{"compound": "amorphous TiO2 surface with an OH density of 4.1 nm⁻²", "system": "tricarbonyl(trimethylenemethane)ruthenium adsorbed on a full inhibitor layer of bis(dimethylamino)dimethylsilane (bound by SiMe2(NMe2)2 + H* → SiC4H12N* + C2H7N; 2.0 per nm²), A = 1.46 nm², P = 10 Pa", "method": "transition-state theory on optB88-vdW//r2SCAN+rVV10", "remark": "not checked against measurements; one patch of a glass that a learned potential made; with estimated vibrations", "log10 θ_mol,eq (fractional, non-reactive) at 250 °C": -6.9}
{"compound": "pristine TiN(100)", "system": "(1-ethyl-1,4-cyclohexadiene)(ethylbenzene)ruthenium adsorbed on a full inhibitor layer of 3-hexyne (bound by hexyne → C6H9* + ½ H2; 2.8 per nm²), less one molecule per cell,, A = 1.78 nm², P = 10 Pa", "method": "transition-state theory on r2SCAN+rVV10", "remark": "not checked against measurements; with estimated vibrations", "log10 θ_mol,eq (fractional, non-reactive) at 250 °C": -6.0}
{"compound": "bare W(110)", "system": "bis(ethylcyclopentadienyl)ruthenium adsorbed on a full inhibitor layer of butanethiol (bound by BuSH → C4H9* + S* + ½ H2; 2.7 per nm²), 1.48 nm² cell, gas at 10 Pa", "method": "transition-state theory on rev-vdW-DF2//r2SCAN+rVV10", "remark": "not checked against measurements; with estimated vibrations", "log10 θ_mol,eq (fractional, non-reactive) at 250 °C": -7.3}
{"compound": "bare Mo(110)", "system": "tricarbonyl(trimethylenemethane)ruthenium adsorbed on a full inhibitor layer of butanethiol (bound by BuSH → C4H9S* + ½ H2; 5.9 per nm²), 1.54 nm² cell, gas at 10 Pa", "method": "transition-state theory on r2SCAN+rVV10", "remark": "not checked against measurements; with estimated vibrations", "log10 θ_mol,eq (fractional, non-reactive) at 250 °C": -10.8}
{"compound": "amorphous HfO2 surface with an OH density of 6.7 nm⁻²", "system": "tetrakis(tert-butoxo)hafnium adsorbed on a full inhibitor layer of butanethiol (bound by BuSH + OH* → C4H9S* + H2O; 3.3 per nm²), less one molecule per cell,, A = 1.19 nm², P = 10 Pa", "method": "transition-state theory on rev-vdW-DF2//r2SCAN+rVV10", "remark": "not checked against measurements; crowded by its periodic images; one patch of a glass that a learned potential made; with estimated vibrations", "log10 θ_mol,eq (fractional, non-reactive) at 250 °C": -9.7}
{"compound": "clean Cu(111) surface", "system": "H2 adsorbed on a full inhibitor layer of ethanethiol (bound by EtSH → C2H5S* + ½ H2; 6.1 per nm²), A = 1.48 nm², P = 10 Pa", "method": "transition-state theory on optB88-vdW//r2SCAN+rVV10", "remark": "r2SCAN+rVV10 missed its lab check on layers' densities and losses", "log10 θ_mol,eq (fractional, non-reactive) at 250 °C": -6.1}
{"compound": "amorphous SiO2 surface with an OH density of 4.1 nm⁻²", "system": "bis(cyclopentadienyl)ruthenium adsorbed on a full inhibitor layer of butylphosphonic acid (bound by BuPO3H2 + OH* → PC4H10O3* + H2O; 3.4 per nm²), less one molecule per cell,, A = 1.45 nm², P = 10 Pa", "method": "transition-state theory on optB88-vdW//r2SCAN+rVV10", "remark": "not checked against measurements; one patch of a glass that a learned potential made; the slab has a lower form; with estimated vibrations", "log10 θ_mol,eq (fractional, non-reactive) at 250 °C": -1.0}
{"compound": "model native oxide of Cu: Cu2O(100), bridging OH coverage 5.6 per nm²", "system": "tricarbonyl(trimethylenemethane)ruthenium adsorbed on a full inhibitor layer of butanethiol (bound by BuSH + OH* → C4H9S* + H2O; 5.6 per nm²), A = 1.43 nm², P = 10 Pa", "method": "transition-state theory on HSE06-D3(BJ)//r2SCAN+rVV10", "remark": "not checked against measurements; with estimated vibrations", "log10 θ_mol,eq (fractional, non-reactive) at 250 °C": -10.9}
{"compound": "bare Ru(0001)", "system": "tricarbonyl(1,3-cyclohexadiene)ruthenium adsorbed on a full inhibitor layer of trimethoxy(propyl)silane (bound by Si(nPr)(OMe)3 → SiC6H15O3* + ½ H2; 1.9 per nm²), 1.57 nm² cell, gas at 10 Pa", "method": "transition-state theory on rev-vdW-DF2//r2SCAN+rVV10", "remark": "not checked against measurements; it binds more strongly between the inhibitors; with estimated vibrations", "log10 θ_mol,eq (fractional, non-reactive) at 250 °C": -9.4}
{"compound": "amorphous Si3N4 film surface with NH2 and NH site densities of 4.3 and 4.3 nm⁻², respectively", "system": "MoO2Cl2 adsorbed on a full inhibitor layer of dichlorodimethylsilane (bound by SiMe2Cl2 + H* → SiC2H6Cl* + HCl; 2.6 per nm²), less one molecule per cell,, A = 1.16 nm², P = 10 Pa", "method": "transition-state theory on rev-vdW-DF2//r2SCAN+rVV10", "remark": "not checked against measurements; one patch of a glass that a learned potential made; the slab has a lower form; with estimated vibrations", "log10 θ_mol,eq (fractional, non-reactive) at 400 °C": -6.3}
{"compound": "AlN(0001) with three NH2 and one NH3 per four surface Al atoms", "system": "trichloro(cyclopentadienyl)hafnium adsorbed, A = 1.00 nm², P = 10 Pa", "method": "transition-state theory on HSE06-D3(BJ)//r2SCAN+rVV10", "remark": "not checked against measurements; the polar slab has an unscreened field", "log10 θ_mol,eq (fractional, non-reactive) at 250 °C": -7.3}
{"compound": "amorphous Al2O3 with 7.2 OH per nm²", "system": "MoF6 adsorbed on a full inhibitor layer of acetic acid (bound by AcOH + OH* → C2H3O2* + H2O; 5.4 per nm²), 1.11 nm² cell, gas at 10 Pa", "method": "transition-state theory on rev-vdW-DF2//r2SCAN+rVV10", "remark": "not checked against measurements; one patch of a glass that a learned potential made; the reference layer relaxed to a lower form; the slab has a lower form; with estimated vibrations", "log10 θ_mol,eq (fractional, non-reactive) at 400 °C": -12.9}
{"compound": "clean Pt(111) surface", "system": "MoO2Cl2 adsorbed on a full inhibitor layer of ethanol (bound by EtOH → C2H5O* + ½ H2; 4.2 per nm²), A = 1.67 nm², P = 10 Pa", "method": "transition-state theory on optB88-vdW//r2SCAN+rVV10", "remark": "not checked against measurements; the reference layer relaxed to a lower form; with estimated vibrations", "log10 θ_mol,eq (fractional, non-reactive) at 400 °C": -9.7}
{"compound": "amorphous Si2N2O (1.7 NH2/nm², 3.4 OH/nm², 3.4 NH/nm²)", "system": "PH3 adsorbed, A = 1.18 nm², P = 10 Pa", "method": "transition-state theory on r2SCAN+rVV10", "remark": "not checked against measurements; one patch of a glass that a learned potential made; the slab has a lower form", "log10 θ_mol,eq (fractional, non-reactive) at 250 °C": -7.7}
{"compound": "wurtzite CoO(0001) with 5.7 bridging OH per nm² (a model of native cobalt oxide)", "system": "aniline adsorbed, A = 1.40 nm², P = 10 Pa", "method": "transition-state theory on r2SCAN+rVV10", "remark": "not checked against measurements; includes a rearrangement of the surface", "log10 θ_mol,eq (fractional, non-reactive) at 250 °C": -0.5}